First-principles data

Compound & Symmetry & Method & Result \\
\hline
AlLaPdZn$_{2}$ & Imm2, #44 & DFT-r2SCAN & resistivity times mean free path along worst axis 17.4 ×10⁻¹⁶ Ω m² \\
NbTe$_{8}$Ti$_{4}$ & C2/m, #12 & r²SCAN+rVV10 & resistivity times mean free path along worst axis 107 ×10⁻¹⁶ Ω m²; spin polarisation of current 72 % \\
MgAuAl & P-62m & DFT-r2SCAN & resistivity times mean free path along worst axis 12.8 ×10⁻¹⁶ Ω m² \\
Mg$_{2}$Pd$_{3}$Si & R$\bar{3}$m, #166 & DFT-r2SCAN & resistivity times mean free path along worst axis 43.7 ×10⁻¹⁶ Ω m² \\